Ba4AsSbBr2 [P2/m]
functional: DFT-PBEsol
remark: doubtful
mean electronic relative permittivity: 6.829
long-wavelength refractive index (mean over directions): 2.613